Simulation summary

At the r2SCAN+rVV10 level, wurtzite-type GaN with magnesium substituted on 16.7% and tin on 16.7% of the cation sites (relaxed lattice parameters and positions (zero stress), one Ga32Mg8Sn8N48 SQS, no configurational averaging) (remark: not checked against measurements) shows a static relative permittivity ε_r normal to c at constant strain of 10.19 and a κ_33 (static, fixed strain) of 11.38. At the hybrid DFT (HSE06) level, wurtzite Al0.67Sc0.33N with Hf on 8.33% of the cation sites and C on 8.33% of the anion sites (relaxed lattice parameters and positions (zero stress), one Al28Sc16Hf4C4N44 SQS, no configurational averaging) shows a static relative permittivity ε_r normal to c at constant strain of 10.01 and a κ_33 (static, fixed strain) of 16.28.